First-principles data

When a neutral Ti vacancy (next to 6 Rh and 8 Ti) in Ti2Rh in Cmcm (36-atom cell, Ti-rich) is calculated with PET-OMat-S (machine-learned potential), the formation enthalpy is 2.2 eV.
When rhombohedral YScAl2N4(11-20) in R3m (slab thickness = 7.8 Å) is calculated with r²SCAN+SOC, the electron affinity is 2.2 eV.
When copper on the cobalt site (site 8 of 8) in trigonal Ir3Rh5Co8 in P3m1 (4.17% Cu-doped) is calculated with r²SCAN+rVV10, the electronic density of states near the Fermi level (within about 0.4 eV) is 0.957 states/eV per atom, the spin polarization around the Fermi energy is -28.22 %, the net spin magnetic moment per cell is 50.3 Bohr magnetons and the largest on-site spin moment is 2.132 Bohr magnetons.
When antimony on the molybdenum site in trigonal MoVSe2Te2 in P3m1 (1 in every 4 substituted) is calculated with DFT (r2SCAN) (remark: doubtful: it includes the strain energy of another functional's geometry), the substitution energy is 3.7 eV.
We ran DFT (r2SCAN) on Pb substituting for Ru in Ba3ZrRu2O9 in P63/mmc (1 in 4) and found that its substitution energy is 1.7 eV.
When selenium on the arsenic site (next to 1 Al and 3 Ga) in trigonal InGaAlAs3 in P3m1 (1 in every 12 substituted) is calculated with revTPSS, the substitution energy is 0.2 eV.
When a neutral vacant oxygen site (site 3 of 3) in orthorhombic KTaO3 (KTO) in Cmmm (30-atom host supercell, chemical potentials taken from the elemental phases) is calculated with WC (remark: doubtful: it includes the strain energy of another functional's geometry), the formation enthalpy is 6.4 eV.
When bismuth on the lead site in monoclinic MgPbSn2Te4 in P2/m (1 in every 4 substituted) is calculated with HSE12 (remark: doubtful), the net spin magnetic moment per cell is 1 Bohr magnetons and the largest on-site spin moment is 0.290 Bohr magnetons.
We ran PET-MAD-S 1.6 (machine-learned potential) on aluminum on the germanium site in rhombohedral ZnGeSn2O6 in R3 (1 in every 4 substituted) and found that its substitution energy is -5.6 eV.
We ran HISS on a neutral vacant yttrium site (site 2 of 3) in tetragonal Y5RhAu4 in P4/mmm (supercell of 40 atoms) and found that its electronic density of states near the Fermi level (within about 0.4 eV) is 0.505 states/eV per atom.
When a (100) film of CsAgBr2 (ca. 10 Å thick, outermost silver exchanged for lithium) is calculated with HSEsol, the calculated energy band gap is 4.0 eV.
We ran DFT-LDA on orthorhombic ZrSnS3Se in Pmn2_1 (remark: doubtful: the gap is so narrow that the bands may be crossed or inverted) and found that its calculated energy band gap is 0.1 eV.
When a sheet of trigonal InSiS3 in P-31m (number of layers: 3) is calculated with HSE06+D3, the E_vac − E_VBM is 6.8 eV.
We ran hybrid DFT (HSE06) on rhenium on the silicon site (site 1 of 2) in 4H-silicon carbide (1 in every 16 substituted) and found that its calculated widest gap in the density of states around E_F is 0.975 eV, its calculated occupied-unoccupied gap is 0.000 eV, its net spin magnetic moment per cell is 1 Bohr magnetons and its largest on-site spin moment is 0.569 Bohr magnetons. When undoped SiC (4H, P63mc) is measured, the band gap is 3.26 eV (indirect).
We ran hybrid DFT (HSE06) on orthorhombic InAl2AsSb2 in Imm2 and found that its conduction-band effective mass is 0.09 m₀.
When silicon on the lithium site in cubic Li3NbO4 (lithium orthoniobate) in I-43m (1 in every 12 substituted) is calculated with hybrid DFT (HSE06), the calculated widest gap in the density of states around E_F is 3.053 eV, the calculated occupied-unoccupied gap is 1.170 eV, the net spin magnetic moment per cell is 1 Bohr magnetons and the largest on-site spin moment is 0.456 Bohr magnetons.